Computed values

compound & space group & case & functional & remark & result & expt. \\
\hline
Al$_{4}$CuRu(100) & I422 & film thickness 5.9 Å & DFT (PBEsol) & - & vacuum work function 4.25 eV & - \\
Cd$_{4}$LaNaP$_{4}$ & P2/m & - & DFT (PBEsol) & - & average distance d$_{avg}$ from Cd to the 4 nearest atoms 2.647 Å & - \\
CoIrYSi$_{2}$(100) & I$\bar{4}$m2 & film thickness 7.9 Å & DFT (PBE) & - & γ$_{surf}$ 2.06 J/m^2 & - \\
Al$_{2}$CoRu & Fm$\bar{3}$m & - & DFT (PBEsol) & - & density of electronic states g(E) within roughly 0.4 eV on either side of the Fermi level 0.655 states/eV per atom & - \\
tetragonal Fe$_{2}$B & - & - & r2SCAN meta-GGA & - & magnetic moment per atom 1.53 μB per atom & saturation moment per atom 1.28 μB (Al2Cu type, bulk magnetic measurements) \\
wurtzite GaSb(11$\bar{2}$0) & - & film thickness 8.6 Å & DFT (PBEsol) & - & valence band maximum below the vacuum level 4.82 eV & GaSb (F-43m): ionisation energy 4.76 eV \\
GaInBP$_{3}$(11$\bar{2}$0) & P3m1 & film thickness 3.7 Å & DFT (PBEsol) & - & E$_{vac}$ − E$_{CBM}$ 3.91 eV & - \\
InNi$_{2}$Sb(100) & Pmn2$_{1}$ & film thickness 3.8 Å & DFT (PBE) & - & vacuum work function 4.32 eV & - \\
Ga$_{2}$ZnNa$_{6}$ & C2/m & - & DFT (PBEsol) & - & density of electronic states g(E) within roughly 0.4 eV on either side of the Fermi level 0.429 states/eV per atom & - \\
beta-Si$_{3}$N$_{4}$ & - & - & HSE06 hybrid DFT & - & calculated largest spacing between adjacent energy levels near the Fermi level 5.675 eV; calculated HOMO-LUMO gap 5.675 eV & Si3N4 (amorphous): band gap 5.0 eV (298 K) \\
CuMn$_{4}$(10$\bar{1}$1) & R$\bar{3}$m & film thickness 6.4 Å & r2SCAN meta-GGA & doubtful: it includes the strain energy of another functional's geometry & γ$_{surf}$ 3.11 J/m^2 & - \\
GeSi$_{3}$ & P$\bar{4}$m2 & neutral O interstitial defect, 32-atom simulation cell, Ge-rich chemical potentials & revPBE & doubtful: it includes the strain energy of another functional's geometry & E$_{form}$ -2.15 eV & - \\